CaCo4O8 [R-3m, No. 166] by GGA-PBEsol → net magnetization 0.15 μB/atom
V6Cu6B [Fd-3m, No. 227] by GGA-PBE → net magnetization 0.00 μB/atom